Simulation summary

Calculations on the hydrogen-gold pair (H(i)–Au(Si)) in c-silicon (spin state with total moment 1 μB for defect charge -1 and 0 μB for defect charge -2) with hybrid DFT (HSE06) yield a mass-weighted displacement ΔQ between charge states -1 and -2 of 2.35 amu^½ Å and a ΔR_max between charge states -1 and -2 of 0.34 Å.